Simulation summary

According to LAK on r²SCAN geometries, an O atom (bonded to 1 In and 2 Ga; 2.77 Å from the defect) at interstitial H (charge -1; as H on metal; nearest metals Ga at 1.6 Å, In at 2.0 Å, Ga at 2.7 Å, In at 2.7 Å and Ga at 3.3 Å) in In-Ga-O in the amorphous phase (In:Ga at. ratio 1:1) (remark: such values missed their lab check; a learned potential made the glass; usually not the lowest form at this charge) has a ¹⁷O quadrupolar coupling constant C_Q of 4.93 MHz.
At the harmonic transition-state theory on RPBE//rev-vdW-DF2 level, the reaction HCOOH* → COOH* + H* on Rh(211) precovered with 1.7 acac per nm² (1.78 nm² cell, acac: acetylacetonate) (remark: any barrier to entering the layer is left out; no saddle, as the path falls straight to the products) shows a log10 of the reactive sticking probability at 300 °C, assuming no blocking by the layer of -4.2.